formula, method, remark, result
trigonal BeF2(10-10)/trigonal SiO2(01-11) stack, r2SCAN+rVV10 with HSE06 band edges, -, Ev(BeF2) - Ev(SiO2) -2.54 eV; Ec(BeF2) - Ec(SiO2) 0.664 eV
trigonal La2O2Se(0001)/InSe(0001) [P6_3/mmc], r2SCAN+rVV10, -, work of separation per unit area 0.408 J/m²; shortest interatomic distance across the interface 3.39 Å; interfacial dipole shift 0.156 eV
cubic LiI(100)/hexagonal CdS(10-10) stack, r2SCAN+rVV10 with HSE06 band edges, -, Ev(LiI) - Ev(CdS) 0.0406 eV; Ec(LiI) - Ec(CdS) 2.81 eV
Y3Au gate electrode on a-HfO2, r2SCAN meta-GGA, a learned potential made the glass, work function of the separated electrode 2.99 eV
cubic Ba3SnO(100)/tetragonal Nb3Si2(100), r2SCAN+rVV10, -, work of separation per unit area 1.90 J/m²; shortest interatomic distance across the interface 2.73 Å; contact potential difference Φ(Ba3SnO) − Φ(Nb3Si2) -0.401 eV
P-3m1 CaI2(0001) on P-3m1 Ba5Nb4O15(0001), r2SCAN+rVV10, -, work of separation per unit area 0.234 J/m²; shortest interatomic distance across the interface 3.54 Å; interfacial dipole shift 0.219 eV
cubic NaCl(100)/cubic LaN(100), r2SCAN+rVV10, -, work of separation per unit area 0.732 J/m²; shortest interatomic distance across the interface 2.87 Å; interfacial dipole shift 0.496 eV
a-Si0.8Sc0.2O1.9–4H-SiC interface, r2SCAN with hybrid band edges, a learned potential made the glass; this method failed a lab check: barrier for electrons, Ec(Si0.8Sc0.2O1.9) - Ec(4H-SiC) 2.89 eV